Computed values

With LDA, we obtain for polar orthorhombic (Pca21) ZrO2 with Y on 12.5% of the cation sites and Ta on 12.5% of the cation sites (stress-free, one quasi-random Zr24Y4Ta4O64 cell, uniform polarization reversal with the polar and spacer layers swapping roles) (remark: not checked against measurements) an energy of the switched state relative to the initial state, with the dopant sites unchanged of -5.7 meV per formula unit and a Ps along c (ΔP/2) of 55.4 μC/cm2.

With r²SCAN+rVV10, we obtain for polar orthorhombic (Pca21) HfO2 with Mg on 3.12% of the cation sites and compensating vacancies on 1.56% of the O sites ((111) film at +2% biaxial strain, one quasi-random Hf31MgO63 cell, uniform polarization reversal with the polar and spacer layers swapping roles) (remark: not checked against measurements) an energy of the switched state relative to the initial state, with the dopant sites unchanged of 11.5 meV per formula unit, a Ps along c (ΔP/2) of 45.8 μC/cm2 and an OOP spontaneous polarization of 26.1 μC/cm2.

Calculations on polar orthorhombic (Pca21) HfO2 with Lu on 6.25% of the cation sites and compensating vacancies on 1.56% of the O sites (stress-free, one quasi-random Hf30Lu2O63 cell, uniform polarization reversal with the polar and spacer layers swapping roles) with PBEsol (remark: not checked against measurements) yield an energy of the switched state relative to the initial state, with the dopant sites unchanged of 14.3 meV per formula unit and a Ps along c (ΔP/2) of 49.9 μC/cm2.

Calculations on La,Ta-codoped polar orthorhombic ZrO2 (Pca2₁) with 3.12% La and 3.12% Ta on the cation sites (stress-free, one quasi-random Zr30LaTaO64 cell, uniform polarization reversal with the polar and spacer layers swapping roles) with r²SCAN+rVV10 (remark: not checked against measurements) yield an energy of the switched state relative to the initial state, with the dopant sites unchanged of 0.0 meV per formula unit and a Ps along c (ΔP/2) of 52.6 μC/cm2.

Calculations on polar orthorhombic (Pca21) Hf0.5Zr0.5O2 with Sc on 6.25% of the cation sites and compensating vacancies on 1.56% of the O sites ((111) film at +3% biaxial strain, one quasi-random Hf15Zr15Sc2O63 cell, uniform polarization reversal with the polar and spacer layers swapping roles) with PBEsol (remark: not checked against measurements) yield an energy of the switched state relative to the initial state, with the dopant sites unchanged of 0.1 meV per formula unit and a Ps along c (ΔP/2) of 39.7 μC/cm2.

Calculations on polar orthorhombic (Pca21) Hf0.5Zr0.5O2 with Fe on 6.25% of the cation sites and compensating vacancies on 1.56% of the O sites (stress-free, one quasi-random Hf15Zr15Fe2O63 cell, uniform polarization reversal with the polar and spacer layers swapping roles) with LDA (remark: not checked against measurements) yield an energy of the switched state relative to the initial state, with the dopant sites unchanged of 13.8 meV per formula unit and a Ps along c (ΔP/2) of 52.1 μC/cm2.

Calculations on polar orthorhombic (Pca21) Hf0.5Zr0.5O2 with Al on 3.12% of the cation sites and Ta on 3.12% of the cation sites (stress-free, one quasi-random Hf15Zr15AlTaO64 cell, uniform polarization reversal with the polar and spacer layers swapping roles) with LDA (remark: not checked against measurements) yield an energy of the switched state relative to the initial state, with the dopant sites unchanged of -1.5 meV per formula unit and a Ps along c (ΔP/2) of 54.6 μC/cm2.

With LDA, we obtain for La,Ta-codoped polar orthorhombic ZrO2 (Pca2₁) with 6.25% La and 6.25% Ta on the cation sites (stress-free, one quasi-random Zr28La2Ta2O64 cell, uniform polarization reversal through the tetragonal structure) (remark: not checked against measurements) an energy of the switched state relative to the initial state, with the dopant sites unchanged of -6.1 meV per formula unit and a Ps along c (ΔP/2) of 53.9 μC/cm2.

With r²SCAN+rVV10, we obtain for polar orthorhombic (Pca21) Hf0.5Zr0.5O2 with Cr on 6.25% of the cation sites and compensating vacancies on 1.56% of the O sites (stress-free, one quasi-random Hf15Zr15Cr2O63 cell, uniform polarization reversal with the polar and spacer layers swapping roles) (remark: not checked against measurements) an energy of the switched state relative to the initial state, with the dopant sites unchanged of 21.1 meV per formula unit and a Ps along c (ΔP/2) of 46.8 μC/cm2.

Calculations on Hf0.5Zr0.5O2:Ti (Pca2₁, Ti on 6.25% of cation sites) ((111) film at -1% biaxial strain, one quasi-random Hf15Zr15Ti2O64 cell, uniform polarization reversal with the polar and spacer layers swapping roles) with r²SCAN+rVV10 (remark: not checked against measurements) yield an energy of the switched state relative to the initial state, with the dopant sites unchanged of -0.1 meV per formula unit, a Ps along c (ΔP/2) of 56.3 μC/cm2 and an OOP spontaneous polarization of 33.2 μC/cm2.

With LDA, we obtain for polar orthorhombic (Pca21) HfO2 with Ca on 3.12% of the cation sites and compensating vacancies on 1.56% of the O sites ((111) film at +3% biaxial strain, one quasi-random Hf31CaO63 cell, uniform polarization reversal with the polar and spacer layers swapping roles) (remark: not checked against measurements) an energy of the switched state relative to the initial state, with the dopant sites unchanged of 9.7 meV per formula unit and a Ps along c (ΔP/2) of 45.1 μC/cm2.

With LDA, we obtain for polar orthorhombic (Pca21) Hf0.5Zr0.5O2 with Zn on 3.12% of the cation sites and compensating vacancies on 1.56% of the O sites (stress-free, one quasi-random Zr16Hf15ZnO63 cell, uniform polarization reversal with the polar and spacer layers swapping roles) (remark: not checked against measurements) an energy of the switched state relative to the initial state, with the dopant sites unchanged of 19.7 meV per formula unit and a Ps along c (ΔP/2) of 53.0 μC/cm2.

With LDA, we obtain for chromium-doped wurtzite AlN (41.7% of cation sites) (stress-free, one quasi-random Al28Cr20N48 cell, uniform polarization reversal through the layered hexagonal structure) (remark: not checked against measurements; an electronic state is unsure; a structure has almost no gap, so the k-mesh may be too coarse; a structure wasn't relaxed in its final electronic state) an energy of the switched state relative to the initial state, with the dopant sites unchanged of 9.8 meV per formula unit.

Calculations on polar orthorhombic (Pca21) HfO2 with Ce on 12.5% of the cation sites (stress-free, one quasi-random Hf28Ce4O64 cell, uniform polarization reversal with the polar and spacer layers swapping roles) with LDA (remark: not checked against measurements) yield an energy of the switched state relative to the initial state, with the dopant sites unchanged of 6.1 meV per formula unit and a Ps along c (ΔP/2) of 50.7 μC/cm2.

With PBEsol, we obtain for Pca21-phase HfO2 with Ce on 12.5% of cation sites, the Ce dopants taking adjacent cation planes normal to the polar phase's c axis in succession (stress-free, Hf28Ce4O64 cell, uniform polarization reversal with the polar and spacer layers swapping roles) (remark: not checked against measurements) an energy of the switched state relative to the initial state, with the dopant sites unchanged of 0.0 meV per formula unit and a Ps along c (ΔP/2) of 48.6 μC/cm2.

With LDA, we obtain for Hf0.5Zr0.5O2:Ce (Pca2₁, Ce on 6.25% of cation sites) ((111) film at +1% biaxial strain, one quasi-random Hf15Zr15Ce2O64 cell, uniform polarization reversal with the polar and spacer layers swapping roles) (remark: not checked against measurements) an energy of the switched state relative to the initial state, with the dopant sites unchanged of 0.1 meV per formula unit and a Ps along c (ΔP/2) of 51.6 μC/cm2.

Calculations on polar orthorhombic HfO2 containing Sn on 3.12% of cation sites and uncompensated V_O on 1.56% of O sites (stress-free, one quasi-random Hf31SnO63 cell, uniform polarization reversal with the polar and spacer layers swapping roles) with r²SCAN+rVV10 (remark: not checked against measurements) yield an energy of the switched state relative to the initial state, with the dopant sites unchanged of 20.2 meV per formula unit and a Ps along c (ΔP/2) of 51.6 μC/cm2.

Calculations on Y,Nb-codoped polar orthorhombic Hf0.5Zr0.5O2 (Pca2₁) with 12.5% Y and 12.5% Nb on the cation sites (stress-free, one quasi-random Hf12Zr12Y4Nb4O64 cell, uniform polarization reversal with the polar and spacer layers swapping roles) with PBEsol (remark: not checked against measurements) yield an energy of the switched state relative to the initial state, with the dopant sites unchanged of -6.5 meV per formula unit and a Ps along c (ΔP/2) of 53.1 μC/cm2.

Calculations on Pca2₁ Hf0.5Zr0.5O2 with 6.25% Ta on cation sites and 3.12% N on anion sites (stress-free, one quasi-random Hf15Zr15Ta2O62N2 cell, uniform polarization reversal with the polar and spacer layers swapping roles) with r2SCAN (remark: not checked against measurements) yield an energy of the switched state relative to the initial state, with the dopant sites unchanged of 14.3 meV per formula unit and a Ps along c (ΔP/2) of 51.6 μC/cm2.

Calculations on polar orthorhombic (Pca21) ZrO2 with Mn on 6.25% of the cation sites and compensating vacancies on 3.12% of the O sites (stress-free, one quasi-random Zr30Mn2O62 cell, uniform polarization reversal through the tetragonal structure) with r²SCAN+rVV10 (remark: not checked against measurements) yield an energy of the switched state relative to the initial state, with the dopant sites unchanged of 18.5 meV per formula unit and a Ps along c (ΔP/2) of 45.2 μC/cm2.

Calculations on polar orthorhombic (Pca21) ZrO2 with Al on 6.25% of the cation sites and Ta on 6.25% of the cation sites (stress-free, one quasi-random Zr28Al2Ta2O64 cell, uniform polarization reversal with the polar and spacer layers swapping roles) with LDA (remark: not checked against measurements) yield an energy of the switched state relative to the initial state, with the dopant sites unchanged of 9.1 meV per formula unit and a Ps along c (ΔP/2) of 51.4 μC/cm2.

With r²SCAN+rVV10, we obtain for polar orthorhombic (Pca21) Hf0.5Zr0.5O2 with Pb on 3.12% of the cation sites and compensating vacancies on 1.56% of the O sites (stress-free, one quasi-random Zr16Hf15PbO63 cell, uniform polarization reversal with the polar and spacer layers swapping roles) (remark: not checked against measurements) an energy of the switched state relative to the initial state, with the dopant sites unchanged of 25.1 meV per formula unit and a Ps along c (ΔP/2) of 50.2 μC/cm2.

With PBEsol, we obtain for Hf0.25Zr0.75O2:Ce (Pca2₁, Ce on 6.25% of cation sites) (stress-free, one quasi-random Zr23Hf7Ce2O64 cell, uniform polarization reversal with the polar and spacer layers swapping roles) (remark: not checked against measurements) an energy of the switched state relative to the initial state, with the dopant sites unchanged of -1.0 meV per formula unit and a Ps along c (ΔP/2) of 51.7 μC/cm2.

Calculations on Y,Nb-codoped polar orthorhombic HfO2 (Pca2₁) with 6.25% Y and 6.25% Nb on the cation sites (stress-free, one quasi-random Hf28Y2Nb2O64 cell, uniform polarization reversal with the polar and spacer layers swapping roles) with r2SCAN (remark: not checked against measurements) yield an energy of the switched state relative to the initial state, with the dopant sites unchanged of -1.5 meV per formula unit and a Ps along c (ΔP/2) of 51.6 μC/cm2.

Calculations on polar orthorhombic (Pca21) ZrO2 with Mg on 3.12% of the cation sites and compensating vacancies on 1.56% of the O sites ((001) film at +1% biaxial strain, one quasi-random Zr31MgO63 cell, uniform polarization reversal with the polar and spacer layers swapping roles) with PBEsol (remark: not checked against measurements) yield an energy of the switched state relative to the initial state, with the dopant sites unchanged of 15.8 meV per formula unit and a Ps along c (ΔP/2) of 46.8 μC/cm2.

Calculations on La,Ta-codoped polar orthorhombic HfO2 (Pca2₁) with 3.12% La and 3.12% Ta on the cation sites (stress-free, one quasi-random Hf30LaTaO64 cell, uniform polarization reversal with the polar and spacer layers swapping roles) with r²SCAN+rVV10 (remark: not checked against measurements) yield an energy of the switched state relative to the initial state, with the dopant sites unchanged of 0.2 meV per formula unit and a Ps along c (ΔP/2) of 53.2 μC/cm2.

With r²SCAN+rVV10, we obtain for polar orthorhombic (Pca21) ZrO2 with Ge on 3.12% of the cation sites and uncompensated vacancies on 1.56% of the O sites (stress-free, one quasi-random Zr31GeO63 cell, uniform polarization reversal with the polar and spacer layers swapping roles) (remark: not checked against measurements) an energy of the switched state relative to the initial state, with the dopant sites unchanged of 17.7 meV per formula unit and a Ps along c (ΔP/2) of 48.7 μC/cm2.

Calculations on Gd,Ta-codoped polar orthorhombic Hf0.5Zr0.5O2 (Pca2₁) with 12.5% Gd and 12.5% Ta on the cation sites (stress-free, one quasi-random Hf12Zr12Gd4Ta4O64 cell, uniform polarization reversal with the polar and spacer layers swapping roles) with PBEsol (remark: not checked against measurements) yield an energy of the switched state relative to the initial state, with the dopant sites unchanged of -9.8 meV per formula unit and a Ps along c (ΔP/2) of 52.9 μC/cm2.

Calculations on polar orthorhombic (Pca21) HfO2 with Ca on 3.12% of the cation sites and compensating vacancies on 1.56% of the O sites (stress-free, one quasi-random Hf31CaO63 cell, uniform polarization reversal with the polar and spacer layers swapping roles) with LDA (remark: not checked against measurements) yield an energy of the switched state relative to the initial state, with the dopant sites unchanged of 20.2 meV per formula unit and a Ps along c (ΔP/2) of 52.7 μC/cm2.

With PBEsol, we obtain for polar orthorhombic (Pca21) ZrO2 with Sr on 3.12% of the cation sites and compensating vacancies on 1.56% of the O sites ((001) film at +3% biaxial strain, one quasi-random Zr31SrO63 cell, uniform polarization reversal through the tetragonal structure) (remark: not checked against measurements; the tetragonal structure is no minimum here, so the path may pass by others) an energy of the switched state relative to the initial state, with the dopant sites unchanged of 13.8 meV per formula unit and a Ps along c (ΔP/2) of 36.4 μC/cm2.

With r²SCAN+rVV10, we obtain for polar orthorhombic (Pca21) HfO2 with Ni on 9.38% of the cation sites and compensating vacancies on 4.69% of the O sites (stress-free, one quasi-random Hf29Ni3O61 cell, uniform polarization reversal through the tetragonal structure) (remark: not checked against measurements; an electronic state is unsure) an energy of the switched state relative to the initial state, with the dopant sites unchanged of 29.7 meV per formula unit and a Ps along c (ΔP/2) of 43.7 μC/cm2.

With PBEsol, we obtain for Lu,Nb-codoped polar orthorhombic ZrO2 (Pca2₁) with 6.25% Lu and 6.25% Nb on the cation sites (stress-free, one quasi-random Zr28Lu2Nb2O64 cell, uniform polarization reversal with the polar and spacer layers swapping roles) (remark: not checked against measurements) an energy of the switched state relative to the initial state, with the dopant sites unchanged of -1.0 meV per formula unit and a Ps along c (ΔP/2) of 54.5 μC/cm2.